First-principles data

h-BN (P63/mmc), C on N's site next to Mg on B's site, at the measured lattice, charge +1, spin 1/2, about Cs symmetry, nucleus: B with 3 N at 1.44 Å, 1.44 Å from the atom with the most spin, mean of 2 alike / r2SCAN on HSE06 geometries (remark: in a test radical the isotropic part was over 25% off the all-electron value) / isotropic ¹¹B hyperfine coupling constant: -11.0 MHz / A_dip(¹¹B) (A∥ = A_iso + 2A_dip): 4.35 MHz